First-principles data

* ordered PdSe0.5S0.5 (space group P42, #77): vdW-DF-cx (remark: doubtful: it includes the strain energy of another functional's geometry) energy of mixing from PdSe and PdS in the P42/m structure 31.58 meV/atom